TiWMo2Si8 (I-4m2, #119); DFT-PBE (remark: doubtful: the average over energy may be far from the value at the Fermi level itself, and can even change the other way); density of states within about 0.4 eV of the Fermi level 0.315 states/eV per atom
HfZr5N6 (P-6m2, #187), +2.4% biaxial strain in the (10-10) plane; DFT (r2SCAN); density of states within about 0.4 eV of the Fermi level 0.291 states/eV per atom; energy relative to the unstrained cell 23.15 meV/atom; mean in-plane stress, positive in tension 12.56 GPa
ZnMn2Te4 (Fd-3m), +1.5% biaxial strain in the (111) plane; DFT-PBE; density of states within about 0.4 eV of the Fermi level 0.466 states/eV per atom; spin polarisation near the Fermi level 48.18 %; largest spin moment on one atom 3.720 μB; energy relative to the unstrained cell 2.730 meV/atom; mean in-plane stress, positive in tension 1.201 GPa
Hf2VTiO8 (C222, #21); DFT (r2SCAN) (remark: doubtful); density of states within about 0.4 eV of the Fermi level 0.260 states/eV per atom; spin polarisation near the Fermi level 99.53 %
Ga2NP (Cm, #8), +2% uniaxial strain along [100]; DFT-PBEsol; density of states within about 0.4 eV of the Fermi level 0.026 states/eV per atom; energy relative to the unstrained cell 3.201 meV/atom; uniaxial stress, positive in tension 3.417 GPa
MnFePd2 (Pmmm, #47); DFT-PBE; density of states within about 0.4 eV of the Fermi level 0.642 states/eV per atom; largest spin moment on one atom 4.071 μB
WNb3S7Se (P3m1); GFN1-xTB (tight binding); density of states within about 0.4 eV of the Fermi level 0.762 states/eV per atom
V3CrO8 (Immm); DFT (r2SCAN); density of states within about 0.4 eV of the Fermi level 0.354 states/eV per atom; spin polarisation near the Fermi level 98.83 %; largest spin moment on one atom 2.678 μB
Ru2IrCo (P3m1, #156), -1% biaxial strain in the (0001) plane; DFT-PBE; density of states within about 0.4 eV of the Fermi level 1.013 states/eV per atom; spin polarisation near the Fermi level -6.45 %; largest spin moment on one atom 1.779 μB; energy relative to the unstrained cell 5.315 meV/atom; mean in-plane stress, positive in tension -6.518 GPa
TaMo3S4Se4 (P3m1, #156), +2% biaxial strain in the (0001) plane, other dimensions held; GFN1-xTB (tight binding) (remark: doubtful: it relaxed to a cell whose proportions differ from the given one's by over 8%); density of states within about 0.4 eV of the Fermi level 0.281 states/eV per atom; energy relative to the unstrained cell 8.151 meV/atom; mean in-plane stress, positive in tension 3.313 GPa
SnCdO2 (P4mm, #99), at 3 GPa; rev-vdW-DF2 (remark: doubtful: the average over energy may be far from the value at the Fermi level itself, and can even change the other way); density of states within about 0.4 eV of the Fermi level 0.307 states/eV per atom
Ti4NiP (P4/mcc, #124), +1.5% biaxial strain in the (100) plane, other dimensions held; revPBE; density of states within about 0.4 eV of the Fermi level 1.064 states/eV per atom